DFT results

| crystal | space group | case | theory | remark | result | measured |
|---|---|---|---|---|---|---|
| Li₂FeCrF₇ | Imm2 | - | PBE+U | - | formation energy per atom -2.93 eV/atom | - |
| 10H-SiC | P3m1 | +2% [11̄00] uniaxial strain | PBE0@PBE | - | calculated smallest valence-to-conduction band gap at the same k-point 4.729 eV | unstrained SiC (3C, F-43m): smallest direct gap = 6.0 eV (298 K) |
| RuTiS₄ | Cmmm | under 2.5 GPa | DFT (PBEsol) | - | near-Fermi-level density of states (DOS, window half-width ≈ 0.2 eV) 0.615 states/eV per atom | - |
| HfSnSe2Te2 | - | sheet | DFT-LDA | doubtful | WF 5.70 eV | - |